formula	space group	theory	c33 [GPa]	c44 [GPa]	polycrystalline Poisson's ratio ν (Hill average)	longitudinal acoustic velocity (polycrystalline average) [km/s]	isotropic aggregate VS [km/s]	elastic Debye temperature θD [K]
HgCd3S3Se	P3m1	r2SCAN	89.59	13.30	0.376	3.745	1.672	188.6